Calculated properties

[CHGNet 0.3.0 (machine-learned potential)] (11-20)-oriented ilmenite-type lithium metaarsenate surface, film thickness 7.2 Å: E_surf = 0.6 J/m²
[DFT-PBEsol] (001)-oriented body-centered cubic tantalum metal surface, film thickness 16.4 Å: E_surf = 2.8 J/m²; vs experiment: Ta (bcc, Im-3m): mean surface energy 2.9 J/m² (value for 0 K)
[DFT-PBE] NiAs-type MnSb in P63/mmc, (10-10) surface, 3.5 Å film: E_surf = 0.7 J/m²
[DFT-PBE] Ba2InBi in Amm2, (010) surface, 10.6 Å film: E_surf = 0.5 J/m²
[PET-OMat-S (machine-learned potential)] Ru3Co in Imm2, (100) surface, 8.0 Å film: E_surf = 2.9 J/m²
[MACE-MPA-0 (machine-learned potential)] Ag2In in R3m, (11-20) surface, 9.1 Å film: E_surf = 0.5 J/m²
[rVV10] (11-20)-oriented ZnPbNP surface in P3m1, film thickness 3.8 Å (remark: doubtful: it includes the strain energy of another functional's geometry): E_surf = 0.6 J/m²
[DFT-PBE] SnS2 in Fd-3m, (001) surface, 10.5 Å film: E_surf = 0.3 J/m²
[WC] Na2TaNbO6 in R-3, (11-20) surface, 8.3 Å film (remark: doubtful: it includes the strain energy of another functional's geometry): E_surf = 1.2 J/m²
[DFT-PBEsol] (110)-oriented PdIn surface in Pm-3m, film thickness 13.8 Å: E_surf = 1.0 J/m²
[PET-OMAD-S (machine-learned potential)] (110)-oriented cubic niobium monocarbide surface, film thickness 11.0 Å: E_surf = 3.2 J/m²; vs experiment: NbC (Fm-3m): mean surface energy 2.35 J/m²
[MACE-MPA-0 (machine-learned potential)] (11-20)-oriented NbMoN2 surface in P6_3/mmc, film thickness 4.4 Å: E_surf = 2.2 J/m²
[rev-vdW-DF2] (10-10)-oriented hexagonal Pd2Ge surface in P-62m, film thickness 11.5 Å (remark: doubtful: it includes the strain energy of another functional's geometry): E_surf = 1.5 J/m²
[DFT-PBEsol] (11-20)-oriented InBPSb surface in P3m1, film thickness 5.8 Å: E_surf = 0.6 J/m²
[PET-OMat-S (machine-learned potential)] (10-10)-oriented VMoN2 surface in P-3m1, film thickness 7.3 Å: E_surf = 1.9 J/m²
[MEAM (force field)] Rh (rhodium metal) in Fm-3m, (001) surface, film thickness 3.8 Å: E_surf = 2.9 J/m²
[DFT-PBEsol] WMoSi4 in Cmmm, (010) surface, 15.6 Å film: E_surf = 2.7 J/m²
[DFT-PBE] (001)-oriented lacunar spinel V4GaS8 surface in F-43m, film thickness 9.8 Å: E_surf = 0.3 J/m²
[DFT-PBEsol] (001)-oriented C54 titanium disilicide surface, film thickness 10.6 Å: E_surf = 2.1 J/m²
[PET-OMat-S (machine-learned potential)] (001)-oriented WTiIr2O8 surface in Immm, film thickness 9.8 Å: E_surf = 1.1 J/m²
[DFT-PBE] (101)-oriented Zr2Ni surface in I4/mcm, film thickness 8.0 Å (remark: doubtful: it includes the strain energy of another functional's geometry): E_surf = 1.7 J/m²
[DFT (LDA)] InBAlAs3 in Imm2, (100) surface, 5.7 Å film (remark: doubtful: it includes the strain energy of another functional's geometry): E_surf = 0.8 J/m²
[DFT-PBEsol] NaNbO3 in R3c, (11-20) surface, 5.5 Å film: E_surf = 0.8 J/m²
[DFT (LDA)] TaNbC2 in P-6m2, (11-20) surface, 3.7 Å film (remark: doubtful: it includes the strain energy of another functional's geometry): E_surf = 2.5 J/m²
[DFT-r2SCAN] (110)-oriented Pt2Mo-type VNi2 surface in Immm, film thickness 10.2 Å (remark: doubtful: it includes the strain energy of another functional's geometry): E_surf = 2.5 J/m²
[PET-OMAD-S (machine-learned potential)] alpha-quartz SiO2 in P3221, (0001) surface, 5.5 Å film: E_surf = 2.4 J/m²; vs experiment: SiO2 (quartz, P3121): mean surface energy 0.78 J/m² (powder)
[DFT-PBE] Na6SbBi in P-6m2, (11-20) surface, 5.4 Å film: E_surf = 0.3 J/m²
[SevenNet-l3i5 (machine-learned potential)] (100)-oriented RhNiAs surface in P4/nmm, film thickness 3.6 Å: E_surf = 1.2 J/m²
[PET-OMat-S (machine-learned potential)] FePd (iron palladium) in P6_3/mmc, (10-10) surface, film thickness 9.2 Å: E_surf = 1.5 J/m²
[DFT-PBEsol] (10-10)-oriented alpha-tantalum hemicarbide surface in P-3m1, film thickness 5.4 Å (remark: doubtful: it includes the strain energy of another functional's geometry): E_surf = 4.0 J/m²
[DFT-r2SCAN] (11-20)-oriented SnSi2CGe2 surface in P3m1, film thickness 5.7 Å (remark: doubtful: the cell's symmetry or starting geometry may have kept it from a lower structure): E_surf = 1.2 J/m²
[DFT-PBEsol] (11-20)-oriented Na2PdC2 surface in P-3m1, film thickness 8.9 Å: E_surf = 0.4 J/m²